At the DFT (LDA) level, the (100) surface of monoclinic RuCoNi (C2/m, no. 12) (20.9 Å thick film) shows a magnetic moment per atom of 0.46 μB/atom.
At the DFT-PBEsol level, the (100) surface of Sc4SiSe3 (I4/mmm) (8.1 Å film) (remark: doubtful) shows a DOS within ~0.2 eV of EF of 0.368 states/eV per atom.
At the PET-OMat-S (machine-learned potential) level, tetragonal Y₅InSe₄ (I4/m, no. 87) shows a VRH shear modulus G of 32.99 GPa, a Young's modulus E in the Hill approximation of 84.56 GPa, an elastic modulus C11 of 136.7 GPa, an elastic modulus C12 of 35.36 GPa, an elastic modulus C13 of 19.66 GPa and an elastic modulus C33 of 158.2 GPa.
At the DFT-r2SCAN level, the (0001) surface of trigonal Fe₉PtPd₂ (P-3m1, no. 164) (6.4 Å thick film) shows a magnetic moment per atom of 2.31 μB/atom.
At the DFT-PBEsol level, MgHfAl2 (P4/mmm) shows a DOS within ~0.4 eV of EF of 0.341 states/eV per atom.
At the DFT-r2SCAN level, the (110) surface of tetragonal Ta₂NbRu₂Cu (P4mm, no. 99) (8.5 Å thick film) shows a DOS within ~0.2 eV of EF of 0.619 states/eV per atom.
According to DFT-r2SCAN, a neutral N vacancy in tetragonal CaTaNO₂ (I4/mcm, no. 140) (40 atoms/cell) has a mean outward relaxation of the nearest neighbours around the defect of 0.113 Å and a displacement d_max of the most displaced host atom of 0.113 Å.
At the SevenNet-0 (machine-learned potential) level, rhombohedral Sc₄RhAu₂Ag (R-3m, no. 166) shows a lowest optical-branch frequency at the BZ center (negative for an imaginary mode) of -28.93 cm⁻¹.
According to SCAN+rVV10, a neutral Ni vacancy (12-fold site) in Ni5Si2 (Cccm) (28-atom cell) has a DOS within ~0.4 eV of EF of 0.543 states/eV per atom.
At the DFT-r2SCAN level, the (100) surface of Mg2ScSn3 (Cmmm) (6.7 Å film) shows a calculated band-gap energy of 0.00 eV.
According to MACE-MPA-0+D3(BJ) (machine-learned potential), Li4TeSeO8 (P2221) has a bulk modulus B0 of 83 GPa.
According to BEEF-vdW, the (110) surface of cubic PdCuZnAl (F-43m, no. 216) (10.6 Å thick film) has a work function φ of 4.91 eV.
According to DFT-r2SCAN, the (110) surface of cubic TaRuCoGa (F-43m, no. 216) (8.5 Å thick film) (remark: doubtful) has a surface energy of 2.39 J/m².
At the DFT-r2SCAN level, Cd replacing Cu in rhombohedral PdCuF₆ (R-3, no. 148) (sublattice concentration 1/4) shows an a-axis length of 4.946 Å, a c-axis length of 13.86 Å, an average distance from the dopant site to its 6 nearest neighbors of 2.193 Å and a volume change per atom of 2.024 %.
At the MS-B86bl level, the (100) surface of Ir2Pt (I4/mmm) (8.2 Å film) shows a DOS within ~0.2 eV of EF of 1.288 states/eV per atom.
At the DFT-PBEsol level, Fe replacing Co in cubic SrLaCoH₆ (F-43m, no. 216) (sublattice concentration 1/8) shows an a-axis length of 7.270 Å, an average distance from the dopant site to its 6 nearest neighbors of 1.621 Å and a volume change per atom of -0.031 %.